Simulation summary

| Crystal | Space group | System | Theory | Remark | Result | lab value |
|---|---|---|---|---|---|---|
| AlNiP | I4/mmm | - | r2SCAN+rVV10 | - | volume 13.0 Å³ per atom | - |
| WMn2Si | Fm-3m | - | PBEsol | - | density of states within about 0.2 eV of the Fermi energy 0.426 states/eV per atom; Fermi-surface average of v_F 2.278 10⁵ m/s; isotropic shear modulus μ (Hill approximation) 143.2 GPa; Hill-averaged Young's modulus 370.4 GPa; elastic stiffness constant C11 490.4 GPa; elastic stiffness constant C12 203.5 GPa | - |
| Cd2Zn3S4Se | Imm2 | - | PBEsol | - | S-wave velocity of the polycrystalline material 2.288 km/s; elastic Debye temperature θ_D 273.3 K | - |
| 4H-Ge | P6_3/mmc | - | r2SCAN | - | minimum optical phonon frequency ω_min at the Γ point (imaginary modes negative) 51.85 1/cm | - |
| Ga2SbS4 | I4/m | biaxial ε_∥ = +0.8%, (001) plane | r2SCAN | doubtful: a missing or small moment may come from starting with too little spin, or none | calculated band gap 0.00 eV | - |
| HfSeH2 | R-3m | - | optB88-vdW | - | volume 12.7 Å³ per atom | - |
| Hf2PtS5Se | P3m1 | ε = +2% along [1-100], all other strain components zero | r2SCAN+D3(BJ) | - | calculated band gap 0.89 eV | - |
| InGaN2 | R-3m | - | PBEsol | doubtful | total (electronic + ionic) dielectric constant 48.4 | - |
| YAu2As2 | P-3m1 | - | r2SCAN | - | calculated band gap 0.00 eV | - |
| MgRh2Al | Fm-3m | - | LDA | - | volume 13.4 Å³ per atom | - |
| Ti5In | P-62m | (0001) biaxial strain, ε_∥ = +1%, ε_⊥ = 0 | SevenNet-l3i5 (machine-learned potential) | - | minimum optical phonon frequency ω_min at the Γ point (imaginary modes negative) 50.78 1/cm | - |
| MgPSe | Pmn2_1 | - | vdW-DF2 | - | formation energy per atom -0.53 eV/atom | - |
| Ag4Pd2GaAl | P-6m2 | - | SevenNet-l3i5 (machine-learned potential) | - | isotropic shear modulus μ (Hill approximation) 24.82 GPa; Hill-averaged Young's modulus 69.02 GPa; elastic stiffness constant C11 151.1 GPa; elastic stiffness constant C12 115.0 GPa; elastic stiffness constant C13 69.23 GPa; elastic stiffness constant C33 144.8 GPa | - |
| AcAgOSe | P4/nmm | biaxial ε_∥ = +0.5%, (110) plane | LDA | - | energy relative to the unstrained structure 0.343 meV atom⁻¹; average in-plane stress (tensile positive) 0.649 GPa | - |
| Ti10CdIn | C2/m | -1% uniaxial deformation along [100] | HSE12 | - | volume 17.7 Å³ per atom | - |
| V3O4 | I4/mmm | - | PBEsol | doubtful | volume 9.2 Å³ per atom | - |
| V2Rh | Fd-3m | - | HSE06 | - | formation energy per atom -0.27 eV/atom | - |
| Y2Rh2In | Immm | - | PET-OMat-S (machine-learned potential) | - | volume 21.6 Å³ per atom | - |
| sphalerite (ZnS) | - | - | rSCAN | - | calculated minimum vertical band gap 2.636 eV | band gap = 3.84 eV (β, zincblende) |
| Ag3H2F | I4/mmm | - | r2SCAN | doubtful | hole effective mass m_h* harmonically averaged over directions 0.277 m_e | - |
| FeO2 | P4_2nm | -0.8% uniaxial deformation along [100] | PBE0 | - | magnetic moment 0.00 μB/atom | - |
| CdSc2Se4 | P-42m | - | PBEsol | - | minimum optical phonon frequency ω_min at the Γ point (imaginary modes negative) 46.50 1/cm; direction-averaged optical dielectric constant 6.496; static refractive index n(0) averaged over directions 2.549; birefringence (n_e − n_o) -0.038 | - |
| LaAuGa2Al4 | P4/mmm | - | r2SCAN+SOC | - | volume 19.3 Å³ per atom | - |
| C49 TiSi2 | Cmcm | - | LDA | - | density of states within about 0.2 eV of the Fermi energy 0.261 states/eV per atom | - |
| TiIrAgAl6 | P4mm | using the TiIrCuAl6 cell parameters | PBEsol | - | density of states within about 0.2 eV of the Fermi energy 0.393 states/eV per atom | - |
| Cs2YbCl4 | I4/mmm | biaxial ε_∥ = +1.5%, (001) plane | LDA | - | calculated band gap 0.57 eV | - |
| GdScO2 | R-3m | - | r2SCAN | - | formation energy per atom -3.08 eV/atom | - |
| Ga3AlNAs3 | Cm | - | r2SCAN | - | volume 19.4 Å³ per atom | - |
| Hf2Mn | I4/mmm | - | r2SCAN | - | density of states within about 0.2 eV of the Fermi energy 1.138 states/eV per atom; Fermi-surface average of v_F 2.791 10⁵ m/s | - |
| LaTeF | P63/mmc | - | PBEsol | - | minimum optical phonon frequency ω_min at the Γ point (imaginary modes negative) 77.01 1/cm | - |
| MgPt2In | I4/mmm | biaxial ε_∥ = +3%, (001) plane | PBEsol | - | density of states within about 0.2 eV of the Fermi energy 0.444 states/eV per atom; Fermi-surface average of v_F 6.700 10⁵ m/s; energy relative to the unstrained structure 14.31 meV atom⁻¹; average in-plane stress (tensile positive) 3.024 GPa | - |
| Pb3SnSe4 | R-3m | - | r2SCAN | - | volume 28.9 Å³ per atom | - |